Computed values

When MnGaB (space group Cmmm) is calculated with r2SCAN, the pressure coefficient of the highest-frequency mode is 2.9 cm-1/GPa, the −d ln ω_max/d ln V is 0.38 and the bulk modulus of elasticity is 120 GPa.
We ran r²SCAN+U on Gd₂NiO₄ (space group I4/mmm) and found that its pressure coefficient of the highest-frequency mode is 8.4 cm-1/GPa, its −d ln ω_max/d ln V is 1.88, its smallest Gruneisen parameter of phonon modes at 50 cm-1 and above is 0.78 and its bulk modulus of elasticity is 172 GPa.
When CoPd₂ (space group Immm) is calculated with r2SCAN, the pressure coefficient of the highest-frequency mode is 2.8 cm-1/GPa, the −d ln ω_max/d ln V is 2.19, the smallest Gruneisen parameter of phonon modes at 50 cm-1 and above is 2.19 and the bulk modulus of elasticity is 173 GPa.
We ran r2SCAN on cubic indium mononitride and found that its pressure coefficient of the highest-frequency mode is 5.3 cm-1/GPa, its −d ln ω_max/d ln V is 1.61, its smallest Gruneisen parameter of phonon modes at 50 cm-1 and above is 1.61 and its bulk modulus of elasticity is 140 GPa. In the lab, InN (wurtzite, P63mc) shows a bulk modulus of 139 GPa (from measured elastic constants).
We ran r2SCAN on ordered In₀.₁₂₅Ga₀.₈₇₅N (space group Cm) and found that its pressure coefficient of the highest-frequency mode is 4.4 cm-1/GPa, its −d ln ω_max/d ln V is 1.19, its smallest Gruneisen parameter of phonon modes at 50 cm-1 and above is -0.5 and its bulk modulus of elasticity is 187 GPa.
When Mg₂SnSiAs₄ (space group I4̄) is calculated with r²SCAN+rVV10, the pressure coefficient of the highest-frequency mode is 7.7 cm-1/GPa, the −d ln ω_max/d ln V is 1.22, the smallest Gruneisen parameter of phonon modes at 50 cm-1 and above is -1.9 and the bulk modulus of elasticity is 61 GPa.
When La₂IrIn₈ (space group P4/mmm) is calculated with r2SCAN, the pressure coefficient of the highest-frequency mode is 3.1 cm-1/GPa, the −d ln ω_max/d ln V is 1.17, the smallest Gruneisen parameter of phonon modes at 50 cm-1 and above is 1.0 and the bulk modulus of elasticity is 67 GPa.
We ran r²SCAN+rVV10 on NaCl·2H₂O (space group P2₁/c) and found that its pressure coefficient of the highest-frequency mode is -1.9 cm-1/GPa, its −d ln ω_max/d ln V is -0.01, its smallest Gruneisen parameter of phonon modes at 50 cm-1 and above is -1.2 and its bulk modulus of elasticity is 22 GPa.
When BaPt4Ge12 (space group Im-3) is calculated with r2SCAN, the pressure coefficient of the highest-frequency mode is 3.6 cm-1/GPa, the −d ln ω_max/d ln V is 1.73, the smallest Gruneisen parameter of phonon modes at 50 cm-1 and above is 0.0 and the bulk modulus of elasticity is 109 GPa.
We ran r²SCAN+U on Mg₂TaMoO₆ (space group R3) and found that its pressure coefficient of the highest-frequency mode is 3.8 cm-1/GPa, its −d ln ω_max/d ln V is 0.88, its smallest Gruneisen parameter of phonon modes at 50 cm-1 and above is 0.76 and its bulk modulus of elasticity is 183 GPa.
We ran r2SCAN on In₂AlP₃ (space group I4̄m2) and found that its pressure coefficient of the highest-frequency mode is 5.4 cm-1/GPa, its −d ln ω_max/d ln V is 0.99, its smallest Gruneisen parameter of phonon modes at 50 cm-1 and above is -1.0 and its bulk modulus of elasticity is 75 GPa.
We ran r2SCAN on BaGa₄O₇ (space group P6₃/m) and found that its pressure coefficient of the highest-frequency mode is 9.5 cm-1/GPa, its −d ln ω_max/d ln V is 1.75, its smallest Gruneisen parameter of phonon modes at 50 cm-1 and above is -0.33 and its bulk modulus of elasticity is 150 GPa.